Computed values

Task: estimate the DFT-r2SCAN result for As substituting for Si at the metastable form of the coincidence interface of Si-terminated NiSi2(111) with N-terminated TiN(111) (substituting for Si 1.9 Å from the interface plane, one solute atom per 0.88 nm², matched at 7:12 surface cells, rotated by 10.9°, TiN strained by -2.8% and -2.8%) (remark: not checked against measurements; an idealized interface, with no sites tried inside the TiN; the clean interface may be only metastable).
Answer: ΔE_seg from a substitutional site in bulk NiSi2 (negative = attractive) -0.33 eV

Q: What does DFT-r2SCAN give for Sb-for-Si substitution at the Si-terminated NiSi2(111)/Ta-terminated TaN(0001) (WC-type) CSL interface (substitutional at the most loosely packed Si site, 0.88 nm² per solute, 7:12 supercell matching, rotation 10.9°, in-plane strain in TaN of -1% and -1%) (remark: not checked against measurements; an idealized interface, with no sites tried inside the TaN)?
A: The ΔE_seg from a substitutional site in bulk NiSi2 (negative = attractive) is -0.61 eV.

Q: What does DFT-r2SCAN give for Ru substituting for Ni at the coincidence interface of Si-terminated NiSi2(111) with O-terminated α-quartz SiO2(0001) (one impurity atom per 0.88 nm², near-coincidence match of 7:4 surface cells, in-plane rotation 19.1°, misfit accommodated by straining SiO2 2.4% and 2.4%) (remark: not checked against measurements; an idealized interface, with no sites tried inside the SiO2; the partner has distorted)?
A: The energy of the solute at its most stable segregation site minus that on a substitutional site in bulk NiSi2 is 0.09 eV.

Task: estimate the RPBE result for Cu replacing Si at the Σ3 (111)[1-10] symmetrical tilt grain boundary in C1 NiSi2 (area per solute atom of 0.88 nm²) (remark: not checked against measurements).
Answer: energy of the solute at its most stable segregation site minus that on a substitutional site in bulk NiSi2 1.08 eV